SrCo2ZrO6 (P4/mmm, tetragonal), at p = 12 GPa / PET-MAD-S 1.6 (machine-learned potential) / average volume per atom: 10 Å3/atom
Mg4ReN4 (P-43m, cubic) / LAK / D(E) averaged from about 0.2 eV below to about 0.2 eV above EF: 0.663 states/eV per atom / largest on-site spin moment: 0.000 Bohr magnetons